DFT results

AMSET in r2SCAN with spin-orbit coupling run on w-BAs, temperature: 300, carriers: holes, doping: 19 finished: AMSET thermopower at 300 K for 10¹⁹ cm⁻³ hole doping = 230 μV K⁻¹
AMSET without the carriers' screening of phonons (r2SCAN's bands fitted to HSE06's, with spin-orbit coupling) run on TeSe2 [P2/c], temperature: 300, bands: hse06, carriers: holes, doping: 19 finished: AMSET thermopower at 300 K for 10¹⁹ cm⁻³ hole doping = 294 μV K⁻¹, p-type PF_max (AMSET, 300 K) = 7.3 μW/(cm K²), maximum p-type power factor along the best axis at 300 K from AMSET = 9.1 μW/(cm K²), thermoelectric power factor (PF) anisotropy ratio, best/worst axis, with hole doping optimized for the best axis (AMSET, T = 300 K) = 1.4, peak p-type ZT at 300 K with an assumed lattice thermal conductivity = 0.20
AMSET (r2SCAN's bands fitted to HSE06's, with spin-orbit coupling) run on Li2BaSiSe4 [I-42m], temperature: 300, bands: hse06, carriers: holes, doping: 19 finished: AMSET thermopower at 300 K for 10¹⁹ cm⁻³ hole doping = 251 μV K⁻¹, p-type PF_max (AMSET, 300 K) = 5.0 μW/(cm K²), maximum p-type power factor along the best axis at 300 K from AMSET = 5.6 μW/(cm K²), thermoelectric power factor (PF) anisotropy ratio, best/worst axis, with hole doping optimized for the best axis (AMSET, T = 300 K) = 1.5, peak p-type ZT at 300 K with an assumed lattice thermal conductivity = 0.13
AMSET without the carriers' screening of phonons (r2SCAN's bands fitted to HSE06's, with spin-orbit coupling) run on rocksalt PbTe, temperature: 300, bands: hse06, carriers: holes, doping: 19 finished: AMSET thermopower at 300 K for 10¹⁹ cm⁻³ hole doping = 124 μV K⁻¹, p-type PF_max (AMSET, 300 K) = 45.3 μW/(cm K²), maximum p-type power factor along the best axis at 300 K from AMSET = 45.3 μW/(cm K²), thermoelectric power factor (PF) anisotropy ratio, best/worst axis, with hole doping optimized for the best axis (AMSET, T = 300 K) = 1.0, peak p-type ZT at 300 K with an assumed lattice thermal conductivity = 0.36
AMSET without the carriers' screening of phonons (r2SCAN's bands fitted to HSE06's, with spin-orbit coupling) run on Sc5Pt2Au3PbSn2Bi2 [Imm2], temperature: 300, bands: hse06, carriers: holes, doping: 19 finished: AMSET thermopower at 300 K for 10¹⁹ cm⁻³ hole doping = 277 μV K⁻¹, p-type PF_max (AMSET, 300 K) = 63.1 μW/(cm K²), maximum p-type power factor along the best axis at 300 K from AMSET = 67.7 μW/(cm K²), thermoelectric power factor (PF) anisotropy ratio, best/worst axis, with hole doping optimized for the best axis (AMSET, T = 300 K) = 1.1, peak p-type ZT at 300 K with an assumed lattice thermal conductivity = 1.01
AMSET (r2SCAN's bands fitted to HSE06's, with spin-orbit coupling) run on beta-SbBr3 finished: AMSET thermopower at 300 K for 10¹⁹ cm⁻³ hole doping = 542 μV K⁻¹, intrinsic hole–polar-phonon scattering rate at 300 K = 337.8 per ps, ratio of POP to total scattering rate for holes in the pristine crystal at T = 300 K = 93 %, AMSET-predicted p-type electrical conductivity at a carrier density of 10¹⁹ cm⁻³ and T = 300 K = 4 S/cm
AMSET without the carriers' screening of phonons (r2SCAN's bands fitted to HSE06's, with spin-orbit coupling) run on TaCoSi [F-43m], temperature: 300, bands: hse06, carriers: holes, doping: 19 finished: AMSET thermopower at 300 K for 10¹⁹ cm⁻³ hole doping = 317 μV K⁻¹, p-type PF_max (AMSET, 300 K) = 42.0 μW/(cm K²), maximum p-type power factor along the best axis at 300 K from AMSET = 42.0 μW/(cm K²), thermoelectric power factor (PF) anisotropy ratio, best/worst axis, with hole doping optimized for the best axis (AMSET, T = 300 K) = 1.0, peak p-type ZT at 300 K with an assumed lattice thermal conductivity = 0.64
AMSET without the carriers' screening of phonons (r2SCAN's bands fitted to HSE06's, without spin-orbit coupling) run on NaSrHgBi [P42/mmc], temperature: 300, bands: hse06, carriers: holes, doping: 19 finished: AMSET thermopower at 300 K for 10¹⁹ cm⁻³ hole doping = 231 μV K⁻¹, p-type PF_max (AMSET, 300 K) = 32.5 μW/(cm K²), maximum p-type power factor along the best axis at 300 K from AMSET = 41.2 μW/(cm K²), thermoelectric power factor (PF) anisotropy ratio, best/worst axis, with hole doping optimized for the best axis (AMSET, T = 300 K) = 2.7, peak p-type ZT at 300 K with an assumed lattice thermal conductivity = 0.39
AMSET without the carriers' screening of phonons (r2SCAN's bands fitted to HSE06's, with spin-orbit coupling) run on alpha-GeTe finished: AMSET thermopower at 300 K for 10¹⁹ cm⁻³ hole doping = 244 μV K⁻¹, intrinsic hole–polar-phonon scattering rate at 300 K = 15.1 per ps
AMSET (r2SCAN's bands fitted to HSE06's, with spin-orbit coupling) run on Ca4SbBr5 [Cmmm], temperature: 300, bands: hse06, carriers: holes, doping: 19 finished: AMSET thermopower at 300 K for 10¹⁹ cm⁻³ hole doping = 304 μV K⁻¹, p-type PF_max (AMSET, 300 K) = 8.4 μW/(cm K²), peak p-type ZT at 300 K with an assumed lattice thermal conductivity = 0.21
AMSET (r2SCAN's bands fitted to HSE06's, with spin-orbit coupling) run on BaBeSiSe4 [Ama2], temperature: 300, bands: hse06, carriers: holes, doping: 19 finished: AMSET thermopower at 300 K for 10¹⁹ cm⁻³ hole doping = 321 μV K⁻¹
AMSET without the carriers' screening of phonons (r2SCAN's bands fitted to HSE06's, with spin-orbit coupling) run on Pt4Ge3SiTe4 [R3], temperature: 300, bands: hse06, carriers: holes, doping: 19 finished: AMSET thermopower at 300 K for 10¹⁹ cm⁻³ hole doping = 283 μV K⁻¹, p-type PF_max (AMSET, 300 K) = 138.2 μW/(cm K²), maximum p-type power factor along the best axis at 300 K from AMSET = 142.9 μW/(cm K²), thermoelectric power factor (PF) anisotropy ratio, best/worst axis, with hole doping optimized for the best axis (AMSET, T = 300 K) = 1.1, peak p-type ZT at 300 K with an assumed lattice thermal conductivity = 1.62